Calculations on Pb<sub>4</sub>Se<sub>3</sub>Te (C2/m) ((100) biaxial strain, ε = +1.5%) with PBE (remark: doubtful: the gap is so narrow that the bands may be crossed or inverted) yield a calculated electronic band gap of 0.07 eV. With r²SCAN, we obtain for Cd<sub>5</sub>S<sub>3</sub>Se<sub>2</sub> (Cm) an electron effective mass m* of 0.12 m_0.